r²SCAN run on zinc blende boron nitride, N vacancy defect complexed with C on the B site, charge state +1, C_3v symmetry finished: mean C–N distance (defect C to 3 N neighbours) = 1.479 Å, total spin magnetic moment = 1 μB